First-principles data

| Crystal | Symmetry | System | Method | Surface energy σ [J/m2] |
|---|---|---|---|---|
| CsKS | F4̄3m, no. 216 | (110) face, film thickness 10.9 Å | PET-OMAD-S (machine-learned potential) | 0.19 |